crystal, space group, functional, remark, result
C14H12N2O10Pd, "P-1, triclinic", r2SCAN+rVV10, -, E_hull 185 meV/atom; E_coh per atom 5.13 eV/atom; D_calc 2.08 g/cm^3
Nb2Ba3S7, "I4/mmm, tetragonal", r2SCAN+rVV10, -, "real part of the dielectric constant at a wavelength of 633 nm 7.1; optical dielectric constant (imaginary part, 633 nm) 2.7"
C16H16O3, "P-1, triclinic", r2SCAN+rVV10 shifted to the HSE06 gap, -, direct absorption onset at α = 1 μm⁻¹ 4.52 eV; computed onset energy in excess of the band gap Eg 0.03 eV; direct absorption onset at α = 10 μm⁻¹ 4.55 eV; α_dir(589 nm) 0.00 per μm; photovoltaic efficiency limit of a 0.5 μm film from direct optical transitions 0.0 %
Ni7P6O24, "C2/m, monoclinic", HSE, -, computed lowest direct bandgap 0.95 eV
Pd2MgK2O6, "C2/m, monoclinic", r²SCAN, -, valence-band separation Ev1 − Ev2 0.15 eV
Zr5Ru19P12, P-62m, r²SCAN, -, volume per atom 14.2 Å³/atom
Ca7Rh20B14, Fmmm, r²SCAN, -, Ca-3d N(EF) per eV per Ca atom 0.098; Rh-4d N(EF) per eV per Rh atom 0.21; B-2p N(EF) per eV per B atom 0.15
RuY5, "P4/mmm, tetragonal", r²SCAN, -, L* 76; a* (CIELAB colour) 0.00; yellowness (b*) 2; chroma (C*ab) 2
KCuTiTeSeS, P21/m, r²SCAN, -, 3p-projected electron count per S site in the occupied bands 4.8; normalized first moment of the occupied S 3p projected density of states about the VBM -3.68 eV
Ni9GaAs2, P4/mmm, r²SCAN, -, optical absorption per unit volume of a small spherical particle in water between 400 and 700 nm 18 μm²/μm³; optical absorption per unit volume of a small spherical particle in water between 700 and 1350 nm 2.2 μm²/μm³
C20H11F2NO2, "P-1, triclinic", r2SCAN+rVV10, -, 2p-projected electron count per N site in the occupied bands 3.6; normalized first moment of the occupied N 2p projected density of states about the VBM -3.46 eV; 2p-projected electron count per F site in the occupied bands 5.2; normalized first moment of the occupied F 2p projected density of states about the VBM -6.40 eV
La2SnSi2, P4/mbm, r²SCAN, "metallic, and in good metals electrons carry most of the heat", ratio of bulk modulus to shear modulus 2.27; longitudinal sound velocity 4.22 km/s; transverse acoustic velocity 2.22 km/s; mean sound velocity vm 2.49 km/s; Debye temperature 251 K; κ_min 0.55 W/m-K